DFT results

PBEsol on rescaled r2SCAN geometries (VASP) gives Si on Ge's site at the extrinsic stacking fault on (111) in Ge in Fd-3m (charge 0) (remark: not checked against measurements) a segregation energy (on the site nearest the fault plane, negative if bound) of -0.011 eV.

r2SCAN ΔSCF on r2SCAN+rVV10 geometries gives a surface Ni atom (bonded to 6 Si, and to Ru of the adsorbate; 1.5 Å below the adsorbate-free surface's top heavy atom) beside reacted RuO4 (split into O3Ru (on Ni and Si) and O (on Si)) on bare NiSi(010), in the setting Pnma, whose b is the shortest axis (coverage 0.89 per nm²) (remark: its lab check passed, but had no case like this; the thin slab distorts; the surface is metastable, as it has a lower form; its calibration, in a metal, may not carry over; other products may be lower) a core-level Ni 2p3/2 binding energy (from the Fermi level, calibrated to one measured line) of 853.48 eV.

transition-state theory on ωB97M-V//r2SCAN+rVV10 predicts that the reaction Ge2H6(g) → GeH3* + GeH3* (dissociative adsorption; GeH3 goes to the Si atom and GeH3 to the C atom) at the two atoms of one dimer (bare Si and bare C) on H-terminated Si(001)-(2×1) except at the reaction site (2.36 nm² cell) (remark: r2SCAN+rVV10 missed its lab check on barriers) has a log10 of the rate constant of crossing the barrier in s⁻¹ (from the adsorbed state, 800 °C) of 9.6 and a log10 of the rate constant of crossing the barrier in s⁻¹ (from the adsorbed state, 1000 °C) of 10.0.

DFT-r2SCAN gives a Ga atom (bonded to 5 O; 3.75 Å from the defect) at an O vacancy (charge +2; the missing O was bonded to 1 In and 3 Ga; nearest metals In at 2.0 Å, Ga at 2.2 Å, Ga at 2.4 Å, Ga at 2.8 Å and Ga at 3.3 Å) in amorphous indium-gallium oxide (1:5 In:Ga) (remark: such values missed their lab check; a learned potential made the glass; includes a lasting rearrangement of the glass) a quadrupole coupling C_Q of ⁷¹Ga of -21.7 MHz and a field-gradient asymmetry η of 0.52.

a collision-limit estimate on ωB97M-V//PBE0-D3(BJ) predicts that the gas-phase reaction GaMe2(NHEt) → GaMe2 + NHEt (remark: not checked against measurements) has a log10 of an upper bound on the high-pressure rate constant in s⁻¹ (200 °C) of -20.5, a log10 of an upper bound on the high-pressure rate constant in s⁻¹ (300 °C) of -13.6 and a log10 of an upper bound on the high-pressure rate constant in s⁻¹ (400 °C) of -8.7.

optB88-vdW//rev-vdW-DF2 gives an adlayer of WCp on W(110) (1.78 nm² cell) (remark: not checked against measurements) a mean formation energy per adsorbate (5.1 per nm², against W(s), CH4(g) and H2(g)) of 5.35 eV.

r2SCAN+rVV10 with HSE06 band edges predicts that the Au interstitial in tungstenite (tungsten(IV) sulfide) in P63/mmc (remark: a lower state may be missing; a charge may not be stable; such peaks were too low in GaN) has an emission peak if radiative (hole capture at charge 0) of 0.97 eV.

LAK on r2SCAN geometries gives an In atom (bonded to 5 O; to 6 O without the defect; 3.01 Å from the defect) at interstitial H (charge +1; as a hydroxyl; nearest metals Ga at 2.4 Å, Zn at 2.6 Å, Zn at 2.8 Å, Ga at 2.8 Å and In at 3.0 Å) in amorphous In-Ga-Zn oxide (In:Ga:Zn = 1:1:2) (remark: such values missed their lab check, which had only other elements; a learned potential made the glass) a quadrupole coupling C_Q of ¹¹⁵In of 317 MHz.